Calculated properties

- a-SiO2 with 2.1 OSiMe3/nm² and 2.1 OH/nm², etch step (*O)3Si(OH) + HF(g) + H2O(g) → (*O)3SiF + H2O(g) + H2O(g) (HF replacing OH, with H2O as the proton's relay), at the Si that starts bonded to O at 1.60, O at 1.61, O at 1.62 and O at 1.65 Å, whose 1.62 Å bond breaks, 1.45 nm² cell: HSE06-D3(BJ)//r²SCAN+rVV10 (remark: not checked against measurements; one patch of a glass that a learned potential made; one site of one small amorphous model) total binding energy of the two coadsorbed reactants relative to the free molecules and surface (negative if bound) -1.11 eV, ΔE_rxn with reactants and products at infinite separation 0.01 eV, overall reaction energy at the best site identified (reactants and products both separated) -0.17 eV, ΔE_rxn from isolated reactants to adsorbed products (before desorption) -1.07 eV, total desorption energy of the two gaseous products 1.09 eV
- Ba-doped polar orthorhombic HfO2 (Pca2₁) with Ba on 6.25% of cation sites and charge-compensating vacancies on 3.12% of O sites, (111) film at -2% biaxial strain, one quasi-random Hf30Ba2O62 cell, single domain, axis 1 the long one and 3 along the polarization as counted from fluorite: PBEsol (remark: not checked against measurements) elastic stiffness C44 85 GPa, elastic stiffness C55 74 GPa, elastic stiffness C66 99 GPa
- bare Pt(111), surface Pt atom (bonded to 9 Pt, and to Zn of the adsorbate; level with the adsorbate-free surface's top heavy atom; one of 3 alike) beside the adsorbed product of the step ZnEt* → Zn* + Et* (earlier: ZnEt2 dissociates at its bond to Et), coverage 0.94 per nm²: r²SCAN ΔSCF on r²SCAN+rVV10 geometries (remark: its lab check passed, but had no case like this; the program warned about the relaxation's electronic state; the product may have lower forms) Pt 4f7/2 binding energy (referenced to the Fermi level, calibrated to one measured line) 70.95 eV, ΔEB(Pt 4f7/2) relative to the substrate line -0.11 eV, initial-state contribution to the substrate-referenced platinum 4f7/2 binding-energy shift -0.36 eV, final-state component of the Pt 4f7/2 CLS (referenced to the substrate line) 0.25 eV
- aqueous cleavage of the Si-Ge bond of Si(OH)2-Ge on an edge of a ten-atom cage cut from silicon and capped with H, as on a (100) face, with Si elsewhere (a cluster model of SiGe) by OH⁻, 3 further explicit waters, etchant at 1 mol/L, associative path: PBE0-D3(BJ)/SMD//B3LYP-D4 (remark: this method missed its lab check; ωB97M-V's barriers for Ge and SiGe are far above those from measured etch rates) effective activation Gibbs energy at 25 °C (maximum rise above the lowest preceding minimum, reactants included) 66.6 kJ mol⁻¹, lg(k/s⁻¹) per bond from Eyring theory at 25 °C and c(etchant) = 1 mol/L 1.1
- AlN(10-10) surface with one terminal Al-F bond per top-layer Al and one terminal N-H bond per top-layer N, etch step *Al + *NH + HF(g) + HF(g) → *Al-F + *NH-H + HF(g) (HF splitting its H-F bond over Al and NH, with a second HF as the proton's relay), 0.93 nm² cell: r²SCAN+rVV10 (remark: the saddle covers only a later part of the step; charges from the smooth valence density) Bader charge on the reacting Al in the TS 2.47 e, Bader charge on the reacting N in the TS -1.96 e
- amorphous Ta2O5 surface with OH at an areal density of 4.7 nm⁻², N atom (in C4H14N2OZr; bonded to H, 2 C and Zr; donating an H bond to O) of the adsorbed product of the step O-Zr(NMe2)3* + H2O → O-Zr(NMe2)2(OH)* + HNMe2 (earlier: Zr(NMe2)4 binds at O-H and loses NMe2 as HNMe2), coverage 0.79 per nm²: PBEsol ΔSCF on r²SCAN+rVV10 geometries (remark: its lab check passed, but had no case like this; one small patch, and a learned potential made the glass; the surface is metastable, as it has a lower form; one NMe2 had taken a further hydrogen beforehand, which the equation doesn't show; the product may have lower forms) N 1s core-level binding energy (CLBE, from the surface's pre-adsorption vacuum level, aligned to one measured peak) 404.76 eV
- the first transition state in the aqueous cleavage of the Si-N bond of Si(NHSiH3)(OH)2-NHSiH3 (a cluster model of silicon nitride) by water (helped by NH3), 3 further explicit waters, etchant at 1 mol/L, associative path; at this point: Si-O forms and H transfer: B3LYP-D4/C-PCM distance between the central Si and the leaving N 1.737 Å, absolute value of the imaginary frequency 699 cm^-1, Si···O distance for the bond being formed 1.932 Å, angle of the bond being formed to the leaving-group bond 87 degrees
- thermal-mode ALD Ir on Ir(100) (precursor: Ir(CH2CHCH2)3, co-reactant: O2), doses: 10 Pa for 2 s then 100 Pa for 10 s, with 5 s purges: a mean-field microkinetic model on rev-vdW-DF2 (worse than guessing on published processes) (remark: this model missed its lab check; the model has no sink for the precursor's carbon, so any that stays limits growth; self-limited growth) net Ir gain per ALD cycle at a substrate temperature of 200 °C 1.4 atoms/nm², net Ir gain per ALD cycle at a substrate temperature of 300 °C 1.4 atoms/nm²
- fluorinated monoclinic HfO2(-111), with 18.3 F per nm², reaction Hf(CO)2* + 4 F* → Hf vacancy + HfF4(CO)2(g) at a top Hf atom (originally bonded to 6 F; already out on the surface, 6.3 Å from its lattice site), in a rebuilt form of the surface, 1.31 nm² cell: HSE06-D3(BJ)//r²SCAN+rVV10 (remark: not checked against measurements; the surface has many rebuilt forms, and lower ones may exist; the surface is metastable, as it has a lower form) etch product desorption energy 2.74 eV
- W_Hf near the a-HfO2/monolayer WS2 interface, 2.2 Å into the amorphous HfO2 from interface 1, at a site bonded to 7 O, Fermi level at the VBM of monolayer WS2, against bcc W and hcp Hf: r²SCAN+rVV10 (remark: one site in one model; the defect moves or rebonds away from this site; not checked against measurements) defect formation energy in charge state 0 6.03 eV, defect formation energy in charge state -1 7.72 eV
- C substituting for O, with F added, near the a-HfO2/a-InGaZnO4 interface, 0.9 Å into the amorphous InGaZnO4 from interface 1: HSE06 (remark: one site in one model) net spin moment, q = +2 1 μ_B, peak single-atom spin from Hirshfeld population analysis, on C, in the +2 charge state 0.35 μ_B
- wurtzite GaN (P63mc), Re on Ga's site, charge +1, spin 1/2, about Cs symmetry, nucleus: N with 1 Re at 1.93 Å and 3 Ga at 1.98 to 2.00 Å, 1.93 Å from the atom with the most spin, mean of 2 alike: PBEsol on HSE06 geometries a_iso(¹⁴N) -1.76 MHz, axial part b of the ¹⁴N hyperfine interaction (A∥ = a_iso + 2b) 2.45 MHz, spin density integrated over the atom's Voronoi cell 0.055 electrons
- layered hexagonal phase of AlN containing zinc at 25% and molybdenum at 8.33% of the cation sites, constrained to stay flat, stress-free, one quasi-random Al32Zn12Mo4N48 cell: HSE06 on r²SCAN+rVV10 geometries (remark: this method missed its lab check; a structure wasn't relaxed in its final electronic state; an electronic state is unsure; a structure has almost no gap, so the k-mesh may be too coarse) theoretical electronic band gap (counting any defect levels) 0.39 eV
- YAl3N4 (Cm), substitutional Ag on the Al site (Ag(Al)), an ordered alloy, on the 2a site with 4 N neighbours at a mean 1.96 Å: DD-RSH-CAM distance between Ag and its nearest neighbor N in the +4 charge state 2.18 Å, off-center displacement of Ag (charge state +4) 1.04 Å, distance between Ag and its nearest neighbor N in the +3 charge state 2.20 Å, off-center displacement of Ag (charge state +3) 0.94 Å, distance between Ag and its nearest neighbor N in the 0 charge state 2.31 Å, off-center displacement of Ag (charge state 0) 0.21 Å
- gas-phase formation of BCl(OH)2 and HCl from BCl2OH and H2O by protonolysis: ωB97X-D3(BJ) ΔrS(298 K, 1 bar) -15.6 J/(mol K), reaction zero-point energy change ΔE_ZPE -1.7 kJ mol⁻¹
- solution-phase oxidation by ClO⁻ of the Si–Si linkage in SiH(OH)2–SiH3 (a cluster mimicking silicon, with water as solvent), 3 further explicit waters, etchant at 1 mol/L, multistep oxidation: LC-ωPBE-D3(BJ)/SMD//B3LYP-D4 (remark: this method missed its lab check; only the oxidant's O transfer was searched, and its Cl transfer may be much faster) effective activation Gibbs energy at 25 °C (maximum rise above the lowest preceding minimum, reactants included) 58.7 kJ mol⁻¹, lg(k/s⁻¹) per bond from Eyring theory at 25 °C and c(etchant) = 1 mol/L 2.5